Calculations on monoclinic NiPt5VHfSi8 in Pm with r2SCAN yield a density of states within about 0.4 eV of the Fermi energy of 0.379 states/eV per atom and a Hf2Pt5NiSi8–V2Pt5NiSi8 mixing energy (Pm endmembers as reference) of -8.203 meV per atom.
Calculations on neutral Si on the Ge site (site 1 of 2) in trigonal GeSiC2 in P3m1 (referenced to the elemental phases, 32 atoms per supercell, biaxial ε_∥ = -1% in (0001)) with PBEsol yield a formation enthalpy of -1.38 eV.
Calculations on a sheet of MoTe4Br in P-1 (1 layer) with rVV10 yield a CBM effective mass of 0.39 m0.
Calculations on the (001) surface of reidite (ZrSiO4) in I41/a (10.5 Å film) with PBEsol yield a CBM depth below vacuum of 3.33 eV.